crystal  symmetry  system  theory  remark  workfunction [eV]
Cu5Sb  C2/m  (010) surface, 3.7 Å film  DFT (r2SCAN)  -  4.27
tetragonal Co8Mn(001) surface  I4/mmm, No. 139  film thickness 3.5 Å  DFT (r2SCAN)  -  4.35
Sc4Ir2Si  R-3m  (10-11) surface, 15.4 Å film  r2SCAN+SOC  -  2.99
cubic CoFeGaSi(110) surface  F-43m, No. 216  film thickness 7.9 Å  hybrid DFT (HSE06)  doubtful: the cells may be in different spin or electronic states, so their differences needn't come from the stated change  4.84
tetragonal Ag3Cu7(101) surface  P4/mmm, No. 123  film thickness 5.6 Å  vdW-DF2  -  4.83
tetragonal BaBi2Mn2(100) surface  I4/mmm, No. 139  film thickness 6.8 Å  hybrid DFT (HSE06)  not the ground state; doubtful  3.43
triclinic AgF12Nb2  P-1, No. 2  freestanding sheet, 1 ML  DFT (r2SCAN)  -  8.64
orthorhombic GaSi3Y3(100) surface  Imm2, No. 44  film thickness 9.7 Å  DFT (PBEsol)  -  3.81
NbTe2  P63/mmc  sheet, 2 layers  DFT (r2SCAN)  doubtful  5.27
tetragonal NbSc2Zn(110) surface  P4/mmm, No. 123  film thickness 4.3 Å  HSE03  -  3.69
AgHfZn  -  (10-10)-cut slab, slab thickness of about 13 Å, indexed in the ordered cell, Ag atoms nearest the surface replaced with Cu  DFT (PBEsol)  -  4.26
Pd2SnSe3  P-3m1  (0001) surface, 15.0 Å film  DFT (r2SCAN)  -  4.75
tetragonal FePtSc2(110) surface  P4/mmm, No. 123  film thickness 9.0 Å  hybrid DFT (HSE06)  -  3.57
SrPd4Si4  -  (100) film, about 8 Å thick (on the ordered crystal's own axes), with Cu for the outermost Pd  SG4  -  4.18
AuCa2Pd  -  (110)-cut slab, thickness of about 10 Å, with substitution of the outermost Ca by Sc  hybrid DFT (HSE06)  -  3.43
tetragonal As2BaFeRh(100) surface  I-4m2, No. 119  film thickness 4.0 Å  hybrid DFT (HSE06)  doubtful  4.28